Calculated properties

We ran HSE06 on Li on Ga's site next to interstitial H in wurtzite GaN (space group P63mc) (charge 0, spin 1/2, about Cs symmetry, nucleus: N with 4 Ga at 1.94 to 1.96 Å, 3.0 Å from the atom with the most spin, mean of 2 alike) and found that its net p spin on the atom (in its PAW sphere) is 0.037 electrons.